First-principles data

the gas-phase reaction TeClI → TeCl + I was studied in a collision-limit estimate on PBE0-D3(BJ) (remark: not checked against measurements; spin-orbit coupling is treated only roughly), where its log10 of an upper bound on the high-pressure rate constant in s⁻¹ (200 °C) equals -2.6, its log10 of an upper bound on the high-pressure rate constant in s⁻¹ (300 °C) equals 0.5 and its log10 of an upper bound on the high-pressure rate constant in s⁻¹ (400 °C) equals 2.7. Within a collision-limit estimate on CCSD(T)//PBE0-D3(BJ), the gas-phase reaction HfF4(py) → HfF4 + pyridine (py: pyridine) (remark: not checked against measurements) is found to have a log10 of an upper bound on the high-pressure rate constant in s⁻¹ (200 °C) of 5.4, a log10 of an upper bound on the high-pressure rate constant in s⁻¹ (300 °C) of 7.5 and a log10 of an upper bound on the high-pressure rate constant in s⁻¹ (400 °C) of 9.0. the gas-phase reaction HfCl3(OiPr) → HfCl3 + OiPr was studied in a collision-limit estimate on PBE0-D3(BJ) (remark: not checked against measurements), where its log10 of an upper bound on the high-pressure rate constant in s⁻¹ (200 °C) equals -37.2, its log10 of an upper bound on the high-pressure rate constant in s⁻¹ (300 °C) equals -27.4 and its log10 of an upper bound on the high-pressure rate constant in s⁻¹ (400 °C) equals -20.6. Within a collision-limit estimate on ωB97M(2)//PBE0-D3(BJ), the gas-phase reaction Zr(SiCl3)Cl3 → ZrCl3 + SiCl3 (remark: not checked against measurements) is found to have a log10 of an upper bound on the high-pressure rate constant in s⁻¹ (200 °C) of -7.0, a log10 of an upper bound on the high-pressure rate constant in s⁻¹ (300 °C) of -2.4 and a log10 of an upper bound on the high-pressure rate constant in s⁻¹ (400 °C) of 0.9. Within a collision-limit estimate on ωB97M-V//PBE0-D3(BJ), the gas-phase reaction [YCl3]2 → 2 YCl3 (remark: not checked against measurements) is found to have a log10 of an upper bound on the high-pressure rate constant in s⁻¹ (200 °C) of -4.7, a log10 of an upper bound on the high-pressure rate constant in s⁻¹ (300 °C) of -0.6 and a log10 of an upper bound on the high-pressure rate constant in s⁻¹ (400 °C) of 2.2. the gas-phase reaction SeMe(NCO) → SeMe + NCO was studied in a collision-limit estimate on ωB97M-V//PBE0-D3(BJ) (remark: not checked against measurements), where its log10 of an upper bound on the high-pressure rate constant in s⁻¹ (200 °C) equals -9.9, its log10 of an upper bound on the high-pressure rate constant in s⁻¹ (300 °C) equals -5.1 and its log10 of an upper bound on the high-pressure rate constant in s⁻¹ (400 °C) equals -1.7. the gas-phase reaction Ga(vinyl)3 → Ga(vinyl)2 + vinyl was studied in a collision-limit estimate on r2SCAN-D4//PBE0-D3(BJ) (remark: not checked against measurements), where its log10 of an upper bound on the high-pressure rate constant in s⁻¹ (200 °C) equals -17.0, its log10 of an upper bound on the high-pressure rate constant in s⁻¹ (300 °C) equals -10.7 and its log10 of an upper bound on the high-pressure rate constant in s⁻¹ (400 °C) equals -6.2. Within a collision-limit estimate on ωB97M(2)//PBE0-D3(BJ), the gas-phase reaction Te(hmds)2 → Te(hmds) + hmds (hmds: bis(trimethylsilyl)amido) (remark: not checked against measurements) is found to have a log10 of an upper bound on the high-pressure rate constant in s⁻¹ (200 °C) of -4.6, a log10 of an upper bound on the high-pressure rate constant in s⁻¹ (300 °C) of 0.1 and a log10 of an upper bound on the high-pressure rate constant in s⁻¹ (400 °C) of 3.5. the gas-phase reaction [GaMe2(SMe)]2 → 2 GaMe2(SMe) was studied in a collision-limit estimate on CCSD(T)//PBE0-D3(BJ) (remark: not checked against measurements), where its log10 of an upper bound on the high-pressure rate constant in s⁻¹ (200 °C) equals 4.5, its log10 of an upper bound on the high-pressure rate constant in s⁻¹ (300 °C) equals 7.1 and its log10 of an upper bound on the high-pressure rate constant in s⁻¹ (400 °C) equals 8.9. Within a collision-limit estimate on PBE0-D3(BJ), the gas-phase reaction Co(MeCp)(chd) → Co(MeCp) + chd (chd: 1,3-cyclohexadiene) (remark: not checked against measurements) is found to have a log10 of an upper bound on the high-pressure rate constant in s⁻¹ (200 °C) of -5.9, a log10 of an upper bound on the high-pressure rate constant in s⁻¹ (300 °C) of -1.3 and a log10 of an upper bound on the high-pressure rate constant in s⁻¹ (400 °C) of 2.0. the gas-phase reaction Ti(iBu)(NMe2)3 → Ti(NMe2)3 + iBu was studied in a collision-limit estimate on r2SCAN-D4//PBE0-D3(BJ) (remark: not checked against measurements), where its log10 of an upper bound on the high-pressure rate constant in s⁻¹ (200 °C) equals -7.3, its log10 of an upper bound on the high-pressure rate constant in s⁻¹ (300 °C) equals -2.4 and its log10 of an upper bound on the high-pressure rate constant in s⁻¹ (400 °C) equals 1.0. the gas-phase reaction VO(NMe2)3 → VO(NMe2)2 + NMe2 was studied in a collision-limit estimate on PBE0-D3(BJ) (remark: not checked against measurements), where its log10 of an upper bound on the high-pressure rate constant in s⁻¹ (200 °C) equals -9.0, its log10 of an upper bound on the high-pressure rate constant in s⁻¹ (300 °C) equals -3.9 and its log10 of an upper bound on the high-pressure rate constant in s⁻¹ (400 °C) equals -0.4.